Simulation summary

Formula & Space group & Case & Method & Remark & Heat of formation [eV/atom] & experiment \\
\hline
TiSiC2 & P3m1 & - & rev-vdW-DF2 & doubtful: it includes the strain energy of another functional's geometry & -0.1 & - \\
Ta$_{2}$O$_{5}$ & Pmmn, no. 59 & - & DFT (LDA) & - & -3.1 & Ta2O5 (phase not stated): formation enthalpy -489 kcal/mol (298 K) \\
Pb$_{4}$Sb$_{2}$O & I4/mmm, no. 139 & - & LAK & doubtful: it includes the strain energy of another functional's geometry & -0.3 & - \\
Ge$_{3}$S$_{2}$Se & Immm, no. 71 & - & DFT-PBEsol & - & -0.3 & - \\
CuInO$_{2}$ & R3m, no. 160 & - & DFT-r2SCAN & doubtful: it includes the strain energy of another functional's geometry & -1.0 & - \\
NiCu & P-6m2 & - & BLYP & doubtful: it includes the strain energy of another functional's geometry & 0.0 & - \\
MoWO$_{5}$ & I4mm, no. 107 & - & DFT-PBEsol & - & -1.9 & - \\
CdCu$_{2}$ & I4/mmm, no. 139 & - & PET-OMat-S (machine-learned potential) & - & 0.1 & CdCu2 (MgZn2 type (C14), P63/mmc): formation enthalpy -6.4 kJ/mol (298 K) \\
wüstite (FeO) & - & - & DFT-r2SCAN & - & -1.3 & formation enthalpy -271.9 kJ/mol (298 K) \\
Cu$_{4}$SiCO$_{6}$ & C2, no. 5 & - & MACE-MPA-0 (machine-learned potential) & - & -1.2 & - \\
TaMoTe4 & P-6m2 & - & r2SCAN+rVV10 & doubtful: it includes the strain energy of another functional's geometry & -0.3 & - \\
GeSc2Te4 & I-4m2 & - & DFT-r2SCAN & - & -0.9 & - \\
Ga$_{3}$N$_{2}$P & P6$_{3}$mc, no. 186 & - & SevenNet-l3i5 (machine-learned potential) & - & -0.2 & - \\
Nb$_{3}$Se$_{2}$S$_{4}$ & - & nanosheet & PET-OMat-S (machine-learned potential) & - & -1.0 & - \\
Zn$_{7}$SSe$_{6}$ & Imm2, no. 44 & - & PBE+D3(BJ) & - & -0.6 & - \\
B19 TiPd & Pmma & - & PET-MAD-S 1.6 (machine-learned potential) & - & -0.6 & - \\